DFT results

With DFT-PBEsol, we obtain for Cd4Zn2Se3STe2 [C2, monoclinic] (remark: without LO-TO splitting) a top zone-centre optical mode of 263 1/cm.
With hybrid DFT (HSE06), we obtain for LiYS2 (lithium yttrium sulfide) [P4/mmm, tetragonal] a theoretical direct band gap of 1.358 eV.
With DFT-PBEsol, we obtain for CsKAsH [P3m1, trigonal] (remark: doubtful) an ε∞ (isotropic average) of 5.010 and a directionally averaged long-wavelength refractive index of 2.238.
With DFT-PBEsol, we obtain for strontium monoaluminate [Pnma, orthorhombic] (P = 10 GPa) a static relative permittivity of 11.